DFT results

When Ba2Pt3Zn6 (P31m) is calculated with BEEF-vdW, the average DOS within approximately ±0.4 eV of the Fermi level is 0.383 states/eV per atom.